formula & case & method & remark & core-level Ru 3d5/2 binding energy (from the Fermi level, calibrated to one measured line) [eV] & core-level Ru 3d5/2 binding-energy shift (relative to the substrate's own line) [eV] & initial-state part of the Ru 3d5/2 shift (relative to the substrate's own line) [eV] & final-state (screening) part of the Ru 3d5/2 shift (relative to the substrate's own line) [eV] \\
\hline
clean Ru(0001) & surface Ru atom (bonded to 9 Ru, and to 2 C of the adsorbate; 0.1 Å above the adsorbate-free surface's top heavy atom; one of 2 alike) beside the adsorbed product of the step Ru(EtCp)2 → Ru(EtCp)* + EtCp*, coverage 0.99 per nm² & r²SCAN ΔSCF on r²SCAN+rVV10 geometries & its lab check passed, but had no case like this; the product may have lower forms & 279.67 & -0.32 & -0.33 & 0.01 \\